Calculated properties

1. amorphous SiO₂ film surface with an areal OH density of 4.1/nm², reaction O-H* + Hf(NMe2)4 → O-Hf(NMe2)3* + HNMe2 (Hf(NMe2)4 = tetrakis(dimethylamido)hafnium) at a full inhibitor layer of (3-aminopropyl)triethoxysilane (bound by APTES + H* → SiC7H18NO2* + C2H6O; 1.4 per nm²), in-plane cell area 1.45 nm², pressure of the gas 10 Pa: transition-state theory on optB88-vdW//r²SCAN+rVV10 (remark: not checked against measurements; from a constrained structure, not a true saddle; one patch of a glass that a learned potential made; the slab has a lower form; with estimated vibrations) Arrhenius activation energy of the reaction from the adsorbed state (250 °C) 0.39 eV, log10 of the rate constant of the reaction from the adsorbed state in s⁻¹ (250 °C) 8.9, log10 of the reverse rate constant in s⁻¹ (250 °C) 9.9, log10 of the reaction probability per collision (250 °C) -2.0